formula, symmetry, case, theory, calculated band gap [eV]
Fr2Te3, Cmc2_1, "(110)-oriented surface, film 13.9 angstroms in thickness", DFT-HSE06, 1.58
Ca2MoO5, C2, "(100)-oriented surface, film 4.3 angstroms in thickness", DFT (LDA), 2.56